Calculated properties

formula; symmetry; case; method; remark; result
GaInPAs; P3m1; -0.8% isotropic strain within the (0001) plane; DFT (PBEsol); -; "energy relative to the unstrained structure 1.431 meV per atom; mean in-plane normal stress in the tension-positive convention -1.140 GPa"
ordered CdSe₀.₅Te₀.₅; P3m1; +1.6% isotropic strain within the (0001) plane; bond-order (force field); without LO-TO splitting; highest Γ-point phonon frequency 210 cm-1
hcp Gd; -; -; PET-OMat-S (machine-learned potential); -; lowest zone-center optical phonon frequency (negative if imaginary) 63.04 cm-1
palladium silicide PdSi; P2₁3; -; revPBE; -; average DOS within approximately ±0.2 eV of the Fermi level 0.320 states/eV per atom
ZnCd₂SeTe₂; P3m1; -; PET-OMAD-S (machine-learned potential); -; atomic volume 30.1 Å^3/atom
ZrWSiGe; Pmm2; using the WTiSiGe cell parameters; DFT (r2SCAN); -; average DOS within approximately ±0.2 eV of the Fermi level 0.350 states/eV per atom
AlAuPBr; R3m; -; DFT (r2SCAN); -; "average DOS within approximately ±0.2 eV of the Fermi level 0.231 states/eV per atom; Fermi-surface average of v_F 4.303 10⁵ m/s"
alpha-SnCsI₃; Pm3̄m; -1.2% axial strain in the [111] direction; WC; -; "energy relative to the unstrained structure 0.251 meV per atom; longitudinal stress in uniaxial tension (+) or compression (−) -0.139 GPa"